Computed values

| formula | space group | system | functional | remark | result |
|---|---|---|---|---|---|
| FeRhNi₂ | P4/mmm, #123 | - | PBEsol+DMFT | - | highest long-lived on-site d-electron moment in the paramagnetic (PM) phase 2.566 μB; maximum short-time (τ = 0) d-shell moment 2.801 μB |
| MgMoO₄ | C2/c, #15 | S_O (2-fold site), 1 in 24 | PBEsol+DMFT | - | highest long-lived on-site d-electron moment in the paramagnetic (PM) phase 0.000 μB; maximum short-time (τ = 0) d-shell moment 1.615 μB |
| Co7Ag5Cu2 | P3m1 | Ni substituting for Co (site 1 of 7), 14.3% Ni | PBEsol+DMFT | - | highest long-lived on-site d-electron moment in the paramagnetic (PM) phase 1.672 μB; maximum short-time (τ = 0) d-shell moment 1.891 μB |
| TaIr2 | - | (010) film, about 12 Å thick, with Co for the outermost Ir | PBEsol+DMFT | - | highest long-lived on-site d-electron moment in the paramagnetic (PM) phase 0.495 μB; maximum short-time (τ = 0) d-shell moment 1.514 μB; m*/m_band 1.386 |
| Zr₂TiV₃N₈ | Cm, #8 | - | PBEsol+DMFT | - | highest long-lived on-site d-electron moment in the paramagnetic (PM) phase 0.345 μB; maximum short-time (τ = 0) d-shell moment 1.668 μB; m*/m_band 1.280 |
| Cu3FeS4 | I-42m | Sb substituting for Fe, 1 in 4 | PBEsol+DMFT | - | highest long-lived on-site d-electron moment in the paramagnetic (PM) phase 2.161 μB; maximum short-time (τ = 0) d-shell moment 2.633 μB |
| Fe2AlSi | P4/mmm | (110) surface, 3.9 Å film | PBEsol+DMFT | - | highest long-lived on-site d-electron moment in the paramagnetic (PM) phase 1.443 μB; maximum short-time (τ = 0) d-shell moment 2.122 μB; m*/m_band 3.260 |
| Ru5Co3 | P3m1 | Mo substituting for Ru (site 4 of 5), 20% Mo | PBEsol+DMFT | - | highest long-lived on-site d-electron moment in the paramagnetic (PM) phase 0.686 μB; maximum short-time (τ = 0) d-shell moment 1.756 μB |
| Ba₂LaTi₃O₉ | P2/m, #10 | Hf_Ti (site 2 of 2), 1 in 6 | PBEsol+DMFT | - | highest long-lived on-site d-electron moment in the paramagnetic (PM) phase 0.648 μB; maximum short-time (τ = 0) d-shell moment 1.382 μB |
| Fe3Si | Fm-3m | - | PBEsol+DMFT | - | highest long-lived on-site d-electron moment in the paramagnetic (PM) phase 2.359 μB; maximum short-time (τ = 0) d-shell moment 2.619 μB |
| Z-phase NbCrN | - | Cu_Cr, 1 in 8 | PBEsol+DMFT | - | highest long-lived on-site d-electron moment in the paramagnetic (PM) phase 0.299 μB; maximum short-time (τ = 0) d-shell moment 1.991 μB |
| VFe2PdPt5 | Fmm2 | - | PBEsol+DMFT | - | highest long-lived on-site d-electron moment in the paramagnetic (PM) phase 2.423 μB; maximum short-time (τ = 0) d-shell moment 2.719 μB |
| MgNiP | P4/nmm, #129 | Al_Mg, 1 in 16 | PBEsol+DMFT | - | highest long-lived on-site d-electron moment in the paramagnetic (PM) phase 0.082 μB; maximum short-time (τ = 0) d-shell moment 0.949 μB |
| PdCoGe | P6̄2m, #189 | V_Ge× (next to 3 Co, 2 Ge and 6 Pd), 27-atom cell | PBEsol+DMFT | not the ground state | highest long-lived on-site d-electron moment in the paramagnetic (PM) phase 1.221 μB; maximum short-time (τ = 0) d-shell moment 1.696 μB |
| Ba3LaRu2O9 | P63/mmc | neutral Ru vacancy, 30-atom cell | PBEsol+DMFT | - | highest long-lived on-site d-electron moment in the paramagnetic (PM) phase 1.639 μB; maximum short-time (τ = 0) d-shell moment 2.178 μB |
| NiAl₂O₄ | I4₁/amd, #141 | Ta_Al, 1 in 8 | PBEsol+DMFT | - | highest long-lived on-site d-electron moment in the paramagnetic (PM) phase 1.917 μB; maximum short-time (τ = 0) d-shell moment 1.944 μB |